Q: What does DFT (r2SCAN) give for a (110) slab of cubic rhodium monosilicide (P2₁3) (B20 structure, 16.6 Å slab, relaxed in the 1×1 cell, cut between atomic planes 0.44 Å apart, with Si outermost on both sides)?
A: The work function φ is 5.1 eV.

Task: estimate the RPBE on rescaled rev-vdW-DF2 geometries result for inward diffusion of N at the ferromagnetic Co(0001) surface (N coverage 10.5 nm⁻² (5 per cell), least strongly bound atom, lowest-energy subsurface site at depth ≤ 2.15 Å → lowest-energy site at depth 2.15–4.3 Å, others stay on the surface) (remark: not checked against measurements; metastable, as a structure with another adatom moved lies lower).
Answer: overall energy barrier without zero-point correction 1.21 eV